First-principles data

hybrid DFT (HSE06) run on 4H-silicon carbide, beryllium dopant on a silicon site next to a magnesium dopant on a silicon site, 4H polytype, charge 0, spin 1, on the hexagonal site of Si and the hexagonal site of Si, about C1 symmetry, nucleus: C with 1 Be at 1.79 Å, 2 Si at 1.85 to 1.86 Å and 1 Mg at 2.14 Å, 3.58 Å from the atom with the most spin (remark: may be spin-contaminated) finished: ¹³C Fermi contact term a = 6.52 MHz, anisotropic ¹³C HFC A_aniso (A∥ = A_iso + 2A_aniso) = 15.9 MHz, integrated spin magnetization in the atom's Voronoi volume = 0.345 electrons, local s-channel spin population (PAW-sphere projection) = 0.008 electrons, atomic p spin population ρp (PAW sphere) = 0.182 electrons
DD-PBE0 on HSE06 geometries run on cubic diamond (carbon), aluminum substitutional next to an oxygen substitutional, charge 0, spin 1/2, about Cs symmetry, nucleus: C with 3 C at 1.48 to 1.50 Å, with the most spin finished: ¹³C Fermi contact term a = 135 MHz, anisotropic ¹³C HFC A_aniso (A∥ = A_iso + 2A_aniso) = 76.8 MHz, integrated spin magnetization in the atom's Voronoi volume = 0.653 electrons